First-principles data

Q: What does PBEsol on HSE06 geometries give for the point defect Ti_i in monoclinic HfO2 (charge -1, spin 1/2, about C1 symmetry, nucleus: Hf with 7 O at 2.03 to 2.27 Å, 5.09 Å from the atom with the most spin) (remark: hardly checked against measurements for such a metal; the orbital term is left out, and may be large; the isotropic part lacks core polarization)?
A: The isotropic ¹⁷⁷Hf hyperfine coupling a is 9.51 MHz and the axial ¹⁷⁷Hf hyperfine coupling b (A∥ = a + 2b) is -0.23 MHz.